Calculated properties

Calculations on an O atom (bonded to 1 In and 2 Ga; 2.86 Å from the defect) at an O vacancy with one H 3.4 Å away (charge -1; as H on metal; the missing O was bonded to 2 In, 1 Ga and 1 Zn; the metals nearest to the vacant site are In at 1.5 Å, In at 1.8 Å, In at 2.6 Å, In at 2.8 Å and Ga at 3.4 Å) in amorphous In-Ga-Zn oxide (In:Ga:Zn = 2:3:1) with HSE06 on r2SCAN geometries (remark: such values missed their lab check; a learned potential made the glass; metals trap two of the electrons, and in HSE06 such forms are almost never as stable as charge +1) yield a quadrupole coupling C_Q of ¹⁷O of 4.87 MHz.
With finite-field PBEsol, we obtain for those unreacted O-H bonds that were held in place (4 per cell) around the step OH* + aniline → NHPh* + H2O on hydroxylated (-111) surface of monoclinic HfO2 with 2.3 terminal OH/nm² and 2.3 bridging OH/nm² (simulation cell of 1.3 nm²) (remark: not checked against measurements; the product may have lower forms; each bond is taken as a local mode) a summed infrared intensity of their stretches (after the step, field normal to the surface) of 72 km/mol.